{"formula": "Sb-substituted SiGe (F-43m, 0.926% Sb occupancy on the Si site, 2.2×10²⁰ cm⁻³)", "case": "ordered alloy, periodic array of neutral dopants, at the undoped r2SCAN lattice, no spin-orbit coupling", "xc": "TASK on r2SCAN geometries", "remark": "the same calculation in HSE06 missed its lab check", "calculated band-gap change ΔEg for jellium electron doping of the pure host to the same carrier concentration [eV]": -0.008, "optical mass m_opt with the donors replaced by host atoms and jellium at the same free-electron count [mₑ]": 0.306, "unscreened plasma frequency of the undoped host with the same number of electrons in a jellium background [eV]": 0.989}
{"formula": "low-density non-crystalline InGaZnO4 (mass density 5.53 g/cm³)", "case": "O atom (bonded to 2 In and 1 Ga; 2.99 Å from the defect) at interstitial H (charge -1; as a hydroxyl; nearest metals Zn at 2.3 Å, In at 2.6 Å, Zn at 2.9 Å, In at 2.9 Å and Ga at 2.9 Å)", "xc": "HSE06 on r2SCAN geometries", "remark": "such values missed their lab check; a learned potential made the glass; metals trap two of the electrons, and in HSE06 such forms are almost never as stable as charge +1", "C_Q(¹⁷O) [MHz]": 5.35}
{"formula": "reaction H2* → 2 H* on Ru(0001) precovered with 2.0 tmm per nm²", "case": "1.02 nm² cell, tmm: trimethylenemethane", "xc": "rev-vdW-DF2", "remark": "not checked against measurements", "reaction energy with each species adsorbed separately [eV]": -0.82}
{"formula": "CuAu-type In0.5Ga0.5As", "case": "Sb_Ga, In and Ga in alternate (001) planes (the real alloy is mostly random), charge +2, atom: As with 1 Ga at 2.53 Å, 1 Sb at 2.63 Å and 2 In at 2.67 Å, 2.6 Å from the defect", "xc": "PBEsol ΔSCF on r2SCAN geometries", "remark": "such values missed their lab check; one k-point can split like atoms by about 0.3 eV; less sure, as charge may have moved towards the hole", "As 3d core-level shift relative to the perfect crystal [eV]": 0.81}
{"formula": "gaseous SiH2(hmds)", "case": "name: (bis(trimethylsilyl)amido)dihydridosilicon", "xc": "ωB97M-V//ωB97X-D3(BJ)", "remark": "not checked against measurements", "electron affinity E(optimized neutral) − E(optimized anion) [eV]": 1.51}
{"formula": "pristine (-111) facet of m-HfO2", "case": "O atom (in HO2; bonded to O, and to 2 Hf of the surface) of reacted H2O2 (split into HO2 (on Hf) and H (on O)), coverage 0.76 per nm²", "xc": "r2SCAN+rVV10", "remark": "other products may be lower", "length of the O–O bond [Å]": 1.48, "shortest O–Hf bond length to the surface [Å]": 2.19, "longest O–Hf bond length to the surface [Å]": 2.65, "vertical offset Δz from the highest non-H atom of the pre-adsorption surface [Å]": 0.3}
{"formula": "one Pd atom on free-standing single-layer h-BN with a tetravacancy (one N and its three neighbours) having 6 H-terminated rim atoms, one H each", "xc": "rev-vdW-DF2 on r2SCAN+rVV10 geometries", "remark": "not checked against measurements", "through-sheet diffusion barrier from where the atom lands [eV]": 0.63}
{"formula": "hydroxylated α-Al2O3(0001) slab carrying 15.3 bridging OH groups per square nanometer of surface", "case": "S atom (in CH3O3S; bonded to 3 O and C; accepting 2 H bonds from O) of the adsorbed product of the step OH* + MeSO3H → O3SMe* + H2O, coverage 0.73 per nm²", "xc": "r2SCAN ΔSCF on r2SCAN+rVV10 geometries", "remark": "not checked against measurements; the product may have lower forms", "S 2p3/2 core-level shift relative to S bonded to 3 O and C in gas-phase MeSO3H [eV]": -2.11, "initial-state part of the S 2p3/2 shift (relative to S bonded to 3 O and C in gaseous MeSO3H) [eV]": -0.89, "final-state (screening) part of the S 2p3/2 shift (relative to S bonded to 3 O and C in gaseous MeSO3H) [eV]": -1.22}
{"formula": "adsorbed CHC on the Al-terminated (001) surface of θ-CuAl2", "case": "1.46 nm² cell", "xc": "optB88-vdW//rev-vdW-DF2", "remark": "not checked against measurements; the surface itself rearranges; lies above a mixture of thinner and denser layers in rev-vdW-DF2; may be far too high, as forms that rebuild the surface were set aside; the thin slab's top layer has slid", "average formation energy per adsorbate at a coverage of 6.8 nm⁻², relative to gas-phase CH4 and H2 [eV]": 3.33}
{"formula": "subsurface H interstitial at the Si-terminated TaSi2(10-12) surface", "case": "1.0 H atoms/nm², most stable site up to 2.15 Å deep", "xc": "rev-vdW-DF2", "H z-coordinate relative to the top atoms of the clean slab (positive towards vacuum) [Å]": -1.35, "d_min(H–Si) [Å]": 1.65, "d_min(H–Ta) [Å]": 1.97, "Bader net atomic charge Q(H) [e]": -0.58}
{"formula": "Mo2N", "sg": "I4_1/amd, #141", "case": "isolated 0.75 nm thick (101) slab, 12 atomic layers, both faces Mo-terminated and cut 0.94 Å above the next Mo/N layer", "xc": "r2SCAN", "density of states at the Fermi level [states/(eV atom)]": 0.704}
{"formula": "AlHMe2 adsorbed on Si(100)-(2×1), with one Cl on each dimer atom", "case": "coverage 0.85 per nm², intact", "xc": "r2SCAN+rVV10", "remark": "not checked against measurements; counts from the monomer, though the vapour can be largely dimers; at best metastable, as a reacted form is lower in r2SCAN+rVV10", "adsorption energy, defined as E(adsorbate/surface) − E(surface) − E(free adsorbate) [eV]": -0.43}